{"compound": "silver tantalum sulfide AgTaS₃", "space_group": "Cmcm, No. 63", "system": "mobile electrons", "method": "r2SCAN + SOC", "remark": "The undoped crystal's own electrons and holes change the coefficient by 10 μV/K or more up to 10¹⁹ per cm³ at 300 K, up to 10²⁰ at 600 K and up to 10²⁰ at 900 K, and the second set's often at heavier doping and lower temperature too. Those values, of which some even have their sign reversed, hang on the gap, and on giving electrons and holes the same relaxation time. r2SCAN usually makes a gap too narrow. HSE06 gives these bands a gap of 0.41 eV", "S at carrier concentration 1e+18 cm⁻³ and T = 300 K [μV K⁻¹]": 16, "S at carrier concentration 1e+19 cm⁻³ and T = 300 K [μV K⁻¹]": -86, "S at carrier concentration 1e+20 cm⁻³ and T = 300 K [μV K⁻¹]": -72, "S at carrier concentration 1e+21 cm⁻³ and T = 300 K [μV K⁻¹]": -28}
{"compound": "gold iodide AuI", "space_group": "P4₂/ncm, No. 138", "method": "r2SCAN+rVV10", "per-axis rms displacement of Au atoms from equilibrium at 0 K [Å]": 0.045, "per-axis rms displacement of I atoms from equilibrium at 0 K [Å]": 0.048}
{"compound": "LaInTeO₆", "space_group": "P312, No. 149", "method": "r²SCAN", "remark": "signs depend on the cell's orientation", "electronic contribution to the electro-optic coefficient r22 [pm/V]": 0.21, "electronic contribution to the electro-optic coefficient r41 [pm/V]": 0.00}
{"compound": "cobalt manganese oxide Co₂Mn₃O₈", "space_group": "Pmn2₁, No. 31", "system": "at 600 K", "method": "r2SCAN+U", "median heat-carrier speed in the most thermally conductive direction [km/s]": 3.4, "median lifetime of heat-carrying phonons along the direction of highest thermal conductivity [ps]": 6.9}